Computed values

DFT (r2SCAN) gives an O atom (bonded to 1 Ga and 3 Zn; 2.73 Å from the defect) at an O vacancy (charge 0; the missing O was bonded to 1 In, 1 Ga and 1 Zn; nearest metals In at 1.4 Å, Ga at 1.6 Å, Zn at 2.3 Å, Zn at 2.8 Å and Zn at 3.0 Å) in amorphous InGaZnO4 (a-InGaZnO4) (remark: such values missed their lab check; a learned potential made the glass; the sign means little, as η is near 1) a nuclear quadrupole coupling constant C_Q of ¹⁷O of -2.41 MHz and an electric field gradient asymmetry parameter of 0.95.